First-principles data

SiOₓ glass (x = 1.5, simulated as Si$_{44}$O$_{66}$), one NH3 molecule, site of lowest insertion energy in one supercell, nearest atom of the unperturbed glass 2.84 Å from its center, tightest contact H–O 2.22 Å, thermal motion neglected / r2SCAN+rVV10 (remark: the glass is a bond-switching model) / highest harmonic vibrational wavenumber of the guest in the rigid glass: 3560 cm^-1 / 2nd highest harmonic vibrational wavenumber of the guest in the rigid glass: 3540 cm^-1 / rigid-host harmonic frequency ω of guest mode 3 (in descending order of frequency): 3430 cm^-1 / harmonic wavenumber ν̃ of the 4th highest guest mode in a rigid glass matrix: 1630 cm^-1 / harmonic wavenumber ν̃ of the 5th highest guest mode in a rigid glass matrix: 1620 cm^-1 / harmonic wavenumber ν̃ of the 6th highest guest mode in a rigid glass matrix: 1130 cm^-1
amorphous phase of Al$_2$SiO$_5$, one H2O molecule, at one cell's bottleneck, in a ring of 5 Al, 3 Si and 8 O atoms, centred 1.45 Å from the nearest atom of the undisturbed glass, closest contact H to O 1.65 Å, at the transition state / r2SCAN+rVV10 (remark: a learned potential made the glass; bonds of the glass change; for the intact gas, which may also react with the glass; one of the path's saddles is unconfirmed, so the barrier may be too low; a lower path may be missing) / harmonic wavenumber ν̃ of the 7th highest guest mode in a rigid glass matrix: 550 cm^-1 / harmonic wavenumber ν̃ of the 8th highest guest mode in a rigid glass matrix: 300 cm^-1
amorphous Al3O3N, one Ne atom, at one cell's lowest site, centred 2.22 Å from the nearest atom of the undisturbed glass, closest contact Ne to O 2.39 Å, at rest / r2SCAN+rVV10 (remark: a learned potential made the glass) / highest harmonic vibrational wavenumber of the guest in the rigid glass: 310 cm^-1 / 2nd highest harmonic vibrational wavenumber of the guest in the rigid glass: 210 cm^-1 / rigid-host harmonic frequency ω of guest mode 3 (in descending order of frequency): 90 cm^-1
amorphous phase of TiSi$_2$O$_6$, one CH4 molecule, at one cell's bottleneck, in a ring of 1 Ti, 7 Si and 8 O atoms, centred 1.74 Å from the nearest atom of the undisturbed glass, closest contact H to O 2.19 Å, at the transition state / r2SCAN+rVV10 (remark: a learned potential made the glass) / highest harmonic vibrational wavenumber of the guest in the rigid glass: 3320 cm^-1 / 2nd highest harmonic vibrational wavenumber of the guest in the rigid glass: 3230 cm^-1 / rigid-host harmonic frequency ω of guest mode 3 (in descending order of frequency): 3190 cm^-1 / harmonic wavenumber ν̃ of the 4th highest guest mode in a rigid glass matrix: 3070 cm^-1 / harmonic wavenumber ν̃ of the 5th highest guest mode in a rigid glass matrix: 1580 cm^-1 / harmonic wavenumber ν̃ of the 6th highest guest mode in a rigid glass matrix: 1580 cm^-1
amorphous Ga2O3, one Ar atom, at one cell's lowest site, centred 2.62 Å from the nearest atom of the undisturbed glass, closest contact Ar to O 2.85 Å, at rest / r2SCAN+rVV10 (remark: a learned potential made the glass) / highest harmonic vibrational wavenumber of the guest in the rigid glass: 160 cm^-1 / 2nd highest harmonic vibrational wavenumber of the guest in the rigid glass: 150 cm^-1 / rigid-host harmonic frequency ω of guest mode 3 (in descending order of frequency): 90 cm^-1
borosilicate glass with an atomic ratio B:Si = 4:15 (modeled as Si$_{30}$B$_8$O$_{72}$), one CO2 molecule, at one cell's bottleneck, in a ring of 6 Si, 1 B and 7 O atoms, centred 1.88 Å from the nearest atom of the undisturbed glass, closest contact C to O 2.43 Å, at the transition state / r2SCAN+rVV10 (remark: the glass is a bond-switching model) / highest harmonic vibrational wavenumber of the guest in the rigid glass: 2400 cm^-1 / 2nd highest harmonic vibrational wavenumber of the guest in the rigid glass: 1340 cm^-1 / rigid-host harmonic frequency ω of guest mode 3 (in descending order of frequency): 620 cm^-1 / harmonic wavenumber ν̃ of the 4th highest guest mode in a rigid glass matrix: 620 cm^-1 / harmonic wavenumber ν̃ of the 5th highest guest mode in a rigid glass matrix: 280 cm^-1 / harmonic wavenumber ν̃ of the 6th highest guest mode in a rigid glass matrix: 270 cm^-1
amorphous phase of La$_2$Si$_2$O$_7$, one Ne atom, site of lowest insertion energy in one supercell, nearest atom of the unperturbed glass 2.6 Å from its center, tightest contact Ne–O 2.61 Å, thermal motion neglected / r2SCAN+rVV10 (remark: a learned potential made the glass; bonds of the glass change; counted from a lower form of the glass; a structure isn't fully relaxed) / highest harmonic vibrational wavenumber of the guest in the rigid glass: 180 cm^-1 / 2nd highest harmonic vibrational wavenumber of the guest in the rigid glass: 130 cm^-1 / rigid-host harmonic frequency ω of guest mode 3 (in descending order of frequency): 80 cm^-1
amorphous phase of MgAl$_2$O$_4$, one H2O molecule, site of lowest insertion energy in one supercell, nearest atom of the unperturbed glass 2.18 Å from its center, tightest contact H–O 1.65 Å, thermal motion neglected / r2SCAN+rVV10 (remark: a learned potential made the glass; bonds of the glass change; for the intact gas, which may also react with the glass) / highest harmonic vibrational wavenumber of the guest in the rigid glass: 3660 cm^-1 / 2nd highest harmonic vibrational wavenumber of the guest in the rigid glass: 2980 cm^-1 / rigid-host harmonic frequency ω of guest mode 3 (in descending order of frequency): 1620 cm^-1 / harmonic wavenumber ν̃ of the 4th highest guest mode in a rigid glass matrix: 950 cm^-1 / harmonic wavenumber ν̃ of the 5th highest guest mode in a rigid glass matrix: 710 cm^-1 / harmonic wavenumber ν̃ of the 6th highest guest mode in a rigid glass matrix: 630 cm^-1
amorphous TiO2, one N2 molecule, at one cell's bottleneck, in a ring of 6 Ti and 6 O atoms, centred 1.52 Å from the nearest atom of the undisturbed glass, closest contact N to Ti 2.09 Å, at the transition state / r2SCAN+rVV10 (remark: a learned potential made the glass; bonds of the glass change; one of the path's saddles is unconfirmed, so the barrier may be too low; a lower path may be missing) / highest harmonic vibrational wavenumber of the guest in the rigid glass: 2420 cm^-1 / 2nd highest harmonic vibrational wavenumber of the guest in the rigid glass: 480 cm^-1 / rigid-host harmonic frequency ω of guest mode 3 (in descending order of frequency): 430 cm^-1 / harmonic wavenumber ν̃ of the 4th highest guest mode in a rigid glass matrix: 390 cm^-1 / harmonic wavenumber ν̃ of the 5th highest guest mode in a rigid glass matrix: 270 cm^-1
amorphous phase of GeSe$_2$, one NH3 molecule, site of lowest insertion energy in one supercell, nearest atom of the unperturbed glass 2.62 Å from its center, tightest contact N–Ge 2.25 Å, thermal motion neglected / r2SCAN+rVV10 (remark: a learned potential made the glass) / highest harmonic vibrational wavenumber of the guest in the rigid glass: 3460 cm^-1 / 2nd highest harmonic vibrational wavenumber of the guest in the rigid glass: 3400 cm^-1 / rigid-host harmonic frequency ω of guest mode 3 (in descending order of frequency): 3290 cm^-1 / harmonic wavenumber ν̃ of the 4th highest guest mode in a rigid glass matrix: 1600 cm^-1 / harmonic wavenumber ν̃ of the 5th highest guest mode in a rigid glass matrix: 1570 cm^-1 / harmonic wavenumber ν̃ of the 6th highest guest mode in a rigid glass matrix: 1250 cm^-1